Simulation summary

formula & space group & system & functional & result \\
\hline
Ag3CuO2 & R-3m & zinc substitutional on copper, site fraction 1/4 & HSE06 & theoretical widest gap near the Fermi level 0.750 eV; theoretical gap between filled and empty levels 0.000 eV \\
HfZr2Ti3N6 & P2/m & neutral Ti vacancy (site 2 of 2), 24-atom cell & r2SCAN & mean outward shift of the defect site's first shell of neighbours 0.139 Å; largest shift of a host atom 0.144 Å \\